Simulation summary

Formula  Space group  Theory  Result
Li2B2Se5  C2/c, #15  DFT (r2SCAN)  coherence fraction κC/(κP + κC) at 300 K from r2SCAN BTE calculations 5 %; κL anisotropy (max/min) at 300 K from the r²SCAN phonon BTE 1.37; 4-phonon to total scattering rate ratio for heat-carrying modes (phonon BTE, r2SCAN, 300 K) 9 %
Hg2Sb4O5Br4  C2, #5  r2SCAN with independent particles and HSE06's gap, at 589 nm  Δn at 589 nm (for hν < direct Eg) 0.297; refractive index at 589 nm (for photon energies below the direct gap) 2.26